Calculated properties

At the DFT-r2SCAN level, monoclinic La2CoAg [#11] shows a shortest distance between silver and a neighbouring atom of 2.887 Å.
According to DFT-r2SCAN, monoclinic Ag4SeF2 [#10] has a shortest distance between silver and a neighbouring atom of 2.319 Å.